Simulation summary

At the HISS level, F on O's site in amorphous InGaZnO4 (at an O site originally bonded to Ga at 1.90 Å, Zn at 2.13 Å, In at 2.18 Å, In at 2.25 Å) (remark: a learned potential made the glass; not checked against measurements; one site in one model) shows a ΔE$_{rxn}$ of O vacancy filling (½F$_{2}$ reference, charge 0 → +1, E$_{F}$ = E$_{C}$, negative when favored) of -4.59 eV and a ΔE$_{rxn}$ of O vacancy filling (½F$_{2}$ reference, charge +2 → +1, E$_{F}$ = E$_{C}$, negative when favored) of -5.24 eV.